First-principles data

The reaction OH* + EtSH → SEt* + H2O (EtSH = ethanethiol) on methylated amorphous SiO2 (a model of SiOCH), with 2.8 Si-CH3 and 1.4 OH per nm² (1.45 nm² cell) was studied in r2SCAN+rVV10 (remark: one patch of a glass that a learned potential made; the slab may have a lower form), where its transition-state Bader charge of the reacting Si atom equals 3.27 e, its transition-state Bader charge of the reacting O atom equals -1.33 e, its transition-state Bader charge of the reacting S atom equals -0.62 e and its transition-state Bader charge of the reacting H atom equals 0.54 e.